rev-vdW-DF2 run on Ni(NO) adsorbed on Ni-terminated δ-Ni2Si(100) (axes b < a < c) finished: shortest Ni–Si bond length between adsorbate and surface = 2.37 Å, shortest bond from adsorbate Ni to surface Ni = 2.45 Å, intra-adsorbate Ni–N bond length = 1.66 Å, intra-adsorbate N–O bond length = 1.16 Å
rev-vdW-DF2 run on Ni(CH3NC(CH3)NCH2) adsorbed at the Ni/Si-terminated (111) face of NiSi finished: shortest Ni–Si bond length between adsorbate and surface = 2.20 Å, shortest bond from adsorbate Ni to surface Ni = 2.57 Å, shortest C–Si bond length between adsorbate and surface = 1.95 Å, shortest N–Si bond length between adsorbate and surface = 1.82 Å, maximum C-N bond length within the adsorbate = 1.47 Å, d_C–C of the adsorbed species = 1.50 Å